DFT results

Mg2VBr6 [P-31m] by GGA-PBEsol → maximum spin magnetic moment on a single atom 2.585 μ_B
TaWMoN3 [R3], Bi substituting for W, under +0.75% of biaxial strain in the (0001) plane, 1 in 4 by r²SCAN → density of states N(E) averaged over approximately E_F ± 0.4 eV 0.417 states/eV per atom
cubic zinc telluride(110) surface [F-43m], 13.1 Å film by DFT-LDA (remark: doubtful: it includes the strain energy of another functional's geometry) → surface energy σ 0.41 J/m2; vs observed: surface energy = 0.56 J/m² ((110) face, fracture energy, fracture experiments)
tetragonal KLiTe [P4/nmm], under +1.5% of biaxial strain in the (001) plane by HSE → calculated largest energy gap near the Fermi level 3.347 eV, calculated energy gap between occupied and unoccupied states 3.347 eV
L10 NiFe(110) surface, 7.0 Å film by RPBE → calculated band gap 0.00 eV
orthorhombic gold(I) sulfate [Fddd], sheet, 2 layers by PBE+D3(BJ) → electron affinity 4.37 eV
hexagonal La5Pb3Cl [P63/mcm], neutral Cl vacancy (V_Cl), 36-atom cell, from the pure elements by GGA-PBEsol → defect formation enthalpy ΔH_f 4.06 eV
tetragonal SnCuO2 [P4mm], sheet, 1 layer by LDA+U (remark: doubtful) → density of states N(E) averaged over approximately E_F ± 0.2 eV 0.318 states/eV per atom
orthorhombic Au3Bi [Pmmn] by GGA-PBE → volume per atom 21.5 A^3/atom
trigonal Sc2AlN3 [P-3m1], O at the N position (O_N) (next to 3 Al and 3 Sc), 1 in 12 by r2SCAN+rVV10 → energy of substitution -2.59 eV
tetragonal ordered Cd0.5Mg0.5Te [P-4m2] by GGA-PBEsol → effective mass of electrons 0.12 m_0
monoclinic ordered TiSi0.5Ge0.5(100) surface [C2/m], 4.4 Å film by DFT-LDA → calculated band gap 0.00 eV